Computed values

## tetragonal triiron phosphide (I-4, no. 82), substitutional S impurity at the P site (S(P)), 12.5% S doping
PW91 results
density of states within about 0.4 eV of the Fermi level: 0.842 states/eV per atom
spin polarisation near the Fermi level: -41.46 %
net spin moment of the cell: 48.4 μB
largest spin moment on one atom: 2.358 μB

## C14 Mg2Y, neutral Y-on-Mg antisite (Y(Mg)) (site 1 of 2), calculated in a cell of 36 atoms
GGA-PBEsol results
density of states within about 0.4 eV of the Fermi level: 1.119 states/eV per atom

## monoclinic FeCo2Ni5 (Pm, no. 6)
LAK results
density of states within about 0.4 eV of the Fermi level: 0.809 states/eV per atom
spin polarisation near the Fermi level: -69.41 %
largest spin moment on one atom: 2.991 μB

## eta2-AlCu
r²SCAN results
density of states within about 0.4 eV of the Fermi level: 0.188 states/eV per atom

## monoclinic ordered CoNiGe0.5Si1.5 (Pm, no. 6)
r²SCAN results
density of states within about 0.4 eV of the Fermi level: 0.324 states/eV per atom

## triclinic ordered Si0.5Sn0.5 (P1, no. 1), neutral vacant Sn site (Va(Sn)) (site 3 of 4), calculated in a cell of 32 atoms
LDA results
density of states within about 0.4 eV of the Fermi level: 0.202 states/eV per atom

## rhombohedral Zr5Be (R32, no. 155)
GGA-PBE results
density of states within about 0.4 eV of the Fermi level: 1.171 states/eV per atom

## trigonal CSi3 (P3m1, no. 156)
AM05 results
density of states within about 0.4 eV of the Fermi level: 0.200 states/eV per atom

## GaAlBi2 (P3m1), under +2% of biaxial strain in the (0001) plane
r²SCAN results
density of states within about 0.4 eV of the Fermi level: 0.055 states/eV per atom

## RuPt (P-6m2), neutral Pt vacancy, 36-atom cell
r²SCAN results
density of states within about 0.4 eV of the Fermi level: 1.338 states/eV per atom

## hexagonal Sc6CdIn (P-6m2, no. 187)
r²SCAN results
remark: doubtful: the average over energy may be far from the value at the Fermi level itself, and can even change the other way
density of states within about 0.4 eV of the Fermi level: 1.240 states/eV per atom

## tetragonal ScVSi2S2 (P4mm, no. 99), substitutional Cr impurity at the vanadium site (Cr(V)), 1/4 substitution
PW91 results
density of states within about 0.4 eV of the Fermi level: 0.438 states/eV per atom
spin polarisation near the Fermi level: 29.89 %
net spin moment of the cell: 3.304 μB
largest spin moment on one atom: 2.143 μB

## trigonal ordered Sn0.5Ge0.5Se2 (P-3m1, no. 164)
PBE+D3(BJ) results
remark: doubtful
density of states within about 0.4 eV of the Fermi level: 0.238 states/eV per atom

## orthorhombic VW2N3 (Amm2, no. 38), neutral vacant W site (Va(W)) (site 1 of 2), calculated in a cell of 30 atoms
r²SCAN results
density of states within about 0.4 eV of the Fermi level: 0.308 states/eV per atom

## molybdenum, neutral single vacancy (Va(Mo)), calculated in a cell of 32 atoms
r²SCAN+rVV10 results
remark: doubtful
density of states within about 0.4 eV of the Fermi level: 0.578 states/eV per atom

## cubic Bi13O20 (I23, no. 197), neutral vacant O site (Va(O)) (3-fold site), calculated in a cell of 33 atoms
r²SCAN results
remark: doubtful: the average over energy may be far from the value at the Fermi level itself, and can even change the other way
density of states within about 0.4 eV of the Fermi level: 0.084 states/eV per atom

## trigonal MoNbS2Se2 (P3m1, no. 156), neutral vacant Mo site (Va(Mo)), calculated in a cell of 24 atoms
r²SCAN+D3(BJ)-ATM results
density of states within about 0.4 eV of the Fermi level: 0.517 states/eV per atom

## hexagonal TaMoTe4 (P-6m2, no. 187), neutral Te-on-Mo antisite (Te(Mo)), calculated in a cell of 24 atoms
rev-vdW-DF2 results
remark: doubtful
density of states within about 0.4 eV of the Fermi level: 0.693 states/eV per atom

## tetragonal Ba2IrO4 (I4/mmm, no. 139), substitutional P impurity at the O site (P(O)) (next to 1 Ir), 1/20 substitution
GGA-PBEsol results
density of states within about 0.4 eV of the Fermi level: 0.493 states/eV per atom

## trigonal TaSiC2 (P3m1, no. 156), neutral Si-on-Ta antisite (Si(Ta)) (site 1 of 3), calculated in a cell of 36 atoms
r²SCAN+rVV10 results
density of states within about 0.4 eV of the Fermi level: 0.308 states/eV per atom

## monoclinic VSnSe4 (P2/m, no. 10)
PBE+D3(BJ) results
density of states within about 0.4 eV of the Fermi level: 0.548 states/eV per atom
largest spin moment on one atom: 0.996 μB

## AuPb4 (Ccce)
PBE+D3(BJ) results
density of states within about 0.4 eV of the Fermi level: 0.465 states/eV per atom

## cubic Ta4GeC3 (P-43m, no. 215), neutral vacant C site (Va(C)), calculated in a cell of 64 atoms
LDA results
density of states within about 0.4 eV of the Fermi level: 0.453 states/eV per atom

## monoclinic CoNi3GeSi3 (Pm, no. 6), neutral Ge-on-Ni antisite (Ge(Ni)) (next to 2 Co, 2 Ge, 2 Ni and 4 Si), calculated in a cell of 32 atoms
r²SCAN+rVV10 results
density of states within about 0.4 eV of the Fermi level: 0.321 states/eV per atom

## trigonal AgAl (P3m1, no. 156)
rev-vdW-DF2 results
density of states within about 0.4 eV of the Fermi level: 0.324 states/eV per atom

## tetragonal ordered RuGe0.5Si0.5 (P4/mmm, no. 123), substitutional Ga impurity at the Ge site (Ga(Ge)), 1/8 substitution
GGA-PBEsol results
density of states within about 0.4 eV of the Fermi level: 0.195 states/eV per atom

## monoclinic TaWSe4 (C2/m, no. 12)
GGA-PBE results
remark: doubtful
density of states within about 0.4 eV of the Fermi level: 0.448 states/eV per atom

## hexagonal ZrMoS4 (P-6m2, no. 187)
r²SCAN results
density of states within about 0.4 eV of the Fermi level: 0.154 states/eV per atom

## orthorhombic Mo3ReS8 (Imm2, no. 44), neutral Re-on-Mo antisite (Re(Mo)) (site 1 of 2), calculated in a cell of 24 atoms
PBE+D3(BJ) results
remark: doubtful
density of states within about 0.4 eV of the Fermi level: 0.365 states/eV per atom

## W2SeTe3 (Pm), Bi substituting for Te (site 1 of 6), 1 in 12
r²SCAN+rVV10 results
density of states within about 0.4 eV of the Fermi level: 0.291 states/eV per atom

## monoclinic ordered PdCd1.5Hg0.5Al (Pm, no. 6)
GGA-PBEsol results
density of states within about 0.4 eV of the Fermi level: 0.326 states/eV per atom
energy of mixing from PdCd2Al and PdHg2Al in the Pm structure: 8.354 meV/atom

## cubic Co3NiAl4 (Im-3m, no. 229)
GGA-PBEsol results
density of states within about 0.4 eV of the Fermi level: 0.526 states/eV per atom
spin polarisation near the Fermi level: 13.42 %
shear modulus (Hill average): 86.44 GPa
Young's modulus (Hill average): 224.6 GPa
largest spin moment on one atom: 0.247 μB
energy of mixing from CoAl and NiAl in the Pm-3m structure: 14.87 meV/atom